compound  symmetry  theory  cell volume per atom [Å³/atom]
Ca2CoIr3  R-3m  r²SCAN  17.2
Ti6InBi  Pm-3  r²SCAN  18.7
CaNiPdP2  I-4m2  r²SCAN  15.4
Li5AtCl4  P3m1  r²SCAN  23.4
La3SiTe2  Fddd  r2SCAN+rVV10  32.8
FeRu2Ir9  P4/mmm  r²SCAN  13.9
Co2NiInC  P4/mmm  r²SCAN  11.3
SrY2Se3  Immm  r2SCAN+rVV10  25.4